Computed values

[r2SCAN+rVV10] α-cristobalite SiO2(101) surface with 4.9 single silanol groups per nm², band of the umbrella of CH3 bonded to C (mixed with the wag of CH2 bonded to C and N; 3 modes per cell) at the reacting site after the step O-SiMe3* + SiH2(NEt2)2 → O-SiH2(NEt2)* + SiMe3(NEt2) (earlier: SiMe3(NMe2) binds at O-H and loses NMe2 as HNMe2), computational cell 1.6 nm² in area (remark: the product may have lower forms): relative contribution of the named vibration to the band = 59 %